Simulation summary

LDA gives Hf2Ti2In (Immm) (remark: doubtful: it includes the strain energy of another functional's geometry) an energy relative to the composition-weighted average of Ti₄In and Hf₄In in their Immm forms of -0.353 meV per atom.